First-principles data

adsorbed SO2 on amorphous SiO2 at an OH coverage of 4.1 groups per nm², intact molecule, surface coverage 0.69 nm^-2 by r2SCAN+rVV10 (remark: one small patch, and a learned potential made the glass; the surface is metastable, as it has a lower form; at best metastable, as a reacted form is lower in r2SCAN+rVV10) => surface deformation energy 0.08 eV, adsorbate strain energy (distortion/interaction analysis) 0.01 eV, interaction term of the adsorption energy, with adsorbate and surface in their deformed geometries -0.69 eV, non-local van der Waals contribution to the adsorption energy -0.19 eV, ΔZPVE upon adsorption 0.03 eV, highest harmonic vibrational frequency of the adsorbate 1337 cm^-1
Mo(NtBu)2(NMe2)2 adsorbed on Si(100)-(2×1), with one H on each dimer atom, intact molecule, surface coverage 0.42 nm^-2 by r2SCAN+rVV10 => surface deformation energy 0.01 eV, adsorbate strain energy (distortion/interaction analysis) 0.03 eV, interaction term of the adsorption energy, with adsorbate and surface in their deformed geometries -0.72 eV, non-local van der Waals contribution to the adsorption energy -0.57 eV
H2O/m-HfO2(-111) (clean surface), intact molecule, surface coverage 0.76 nm^-2 by r2SCAN+rVV10 (remark: at best metastable, as a reacted form is lower in r2SCAN+rVV10) => surface deformation energy 0.44 eV, adsorbate strain energy (distortion/interaction analysis) 0.25 eV, interaction term of the adsorption energy, with adsorbate and surface in their deformed geometries -2.14 eV, non-local van der Waals contribution to the adsorption energy -0.16 eV, ΔZPVE upon adsorption 0.08 eV, highest harmonic vibrational frequency of the adsorbate 3812 cm^-1
InCp adsorbed on hydroxylated α-Al2O3(0001), with 15.3 bridging OH per nm², coverage 0.73 per nm², intact by r2SCAN+rVV10 => surface deformation energy 0.03 eV, adsorbate strain energy (distortion/interaction analysis) 0.05 eV, interaction term of the adsorption energy, with adsorbate and surface in their deformed geometries -0.65 eV, non-local van der Waals contribution to the adsorption energy -0.33 eV